First-principles data

gaseous SnF(NH2)⁻, doublet, anion of: amidofluorotin
functional: ωB97X-D3(BJ)
interatomic distance d(Sn-F): 2.051 Å
interatomic distance d(Sn-N): 2.123 Å
angle subtended at Sn by F and N: 96 deg

gaseous SnF(NH2)2⁻, singlet, anion of: diamidofluorotin
functional: ωB97X-D3(BJ)
interatomic distance d(Sn-F): 2.054 Å
distance between the central Sn atom and a coordinating N atom: 2.114 Å
angle subtended at Sn by F and N: 95 deg
angle N-Sn-N: 92 deg

gaseous SnF4(NCMe), name: (acetonitrile)tetrafluorotin
functional: ωB97X-D3(BJ)
distance between the central Sn atom and a coordinating F atom: 1.897 Å
interatomic distance d(Sn-N): 2.305 Å
smallest F–Sn–F bond angle: 99 deg
widest F–Sn–F angle: 118 deg
smallest fluorine–tin–nitrogen angle: 81 deg
largest fluorine–tin–nitrogen bond angle: 180 deg

gaseous SnF(NH2)⁺, doublet, cation of: amidofluorotin
functional: ωB97X-D3(BJ)
interatomic distance d(Sn-F): 1.903 Å
interatomic distance d(Sn-N): 2.355 Å
angle subtended at Sn by F and N: 81 deg

gaseous SnF2Cl2⁺, doublet, cation of: dichlorodifluorotin
functional: ωB97X-D3(BJ)
distance between the central Sn atom and a coordinating F atom: 1.852 Å
distance between the central Sn atom and a coordinating Cl atom: 2.332 Å
angle Cl-Sn-Cl: 71 deg
angle subtended at Sn by Cl and F: 116 deg
angle F-Sn-F: 115 deg

gaseous SnF2(NH2)2⁻, doublet, anion of: diamidodifluorotin
functional: ωB97X-D3(BJ)
distance between the central Sn atom and a coordinating F atom: 2.068 Å
distance between the central Sn atom and a coordinating N atom: 2.056 Å
angle F-Sn-F: 175 deg
angle subtended at Sn by F and N: 91 deg
angle N-Sn-N: 111 deg

gaseous SnF2Cl2⁻, doublet, anion of: dichlorodifluorotin
functional: ωB97X-D3(BJ)
distance between the central Sn atom and a coordinating F atom: 1.950 Å
distance between the central Sn atom and a coordinating Cl atom: 2.490 Å
angle Cl-Sn-Cl: 156 deg
angle subtended at Sn by Cl and F: 98 deg
angle F-Sn-F: 98 deg

gaseous SnFCl2⁻, singlet, anion of: dichlorofluorotin
functional: ωB97X-D3(BJ)
interatomic distance d(Sn-F): 1.989 Å
distance between the central Sn atom and a coordinating Cl atom: 2.462 Å
angle Cl-Sn-Cl: 97 deg
angle subtended at Sn by Cl and F: 95 deg

gaseous SnF3Br⁺, doublet, cation of: bromotrifluorotin
functional: ωB97X-D3(BJ)
distance between the central Sn atom and a coordinating F atom: 1.854 Å
interatomic distance d(Sn-Br): 2.635 Å
smallest bromine–tin–fluorine angle: 96 deg
largest bromine–tin–fluorine bond angle: 102 deg
smallest F–Sn–F bond angle: 116 deg
widest F–Sn–F angle: 118 deg

gaseous SnFCl3⁺, doublet, cation of: trichlorofluorotin
functional: ωB97X-D3(BJ)
interatomic distance d(Sn-F): 1.858 Å
minimum center–ligand bond length r(Sn–Cl): 2.214 Å
longest Sn(center)–Cl(ligand) distance: 2.346 Å
smallest Cl–Sn–Cl bond angle: 70 deg
widest Cl–Sn–Cl angle: 119 deg
smallest chlorine–tin–fluorine angle: 110 deg

gaseous SnF2(NH2)⁺, singlet, cation of: amidodifluorotin
functional: ωB97X-D3(BJ)
remark: a structure keeps a stray imaginary mode
distance between the central Sn atom and a coordinating F atom: 1.849 Å
interatomic distance d(Sn-N): 1.898 Å
angle F-Sn-F: 112 deg
angle subtended at Sn by F and N: 124 deg